With transition-state theory on rev-vdW-DF2//r²SCAN+rVV10 (no better than guessing on published processes), we obtain for the initial uptake of MoCl5 after the inhibitor acetylacetone (enol) (100 Pa; a full layer wherever it stays) on amorphous Si3N4 (4.3 NH2 and 4.3 NH per nm²) relative to amorphous SiO2 (4.1 OH per nm²) (gas-phase precursor at a pressure of 10 Pa) (remark: this method missed its lab check on sticking probabilities; first steps on ideal surfaces, not a film's selectivity; one patch of a glass that a learned potential made; the slab has a lower form; this approach missed its lab check on selectivity; uptake on Si3N4 may be too high; uptake on SiO2 may be too low) a log10(R_Si3N4/R_SiO2) for uptake at 250 °C of 2.0 and a log10(R_Si3N4/R_SiO2) for uptake at 400 °C of 2.0.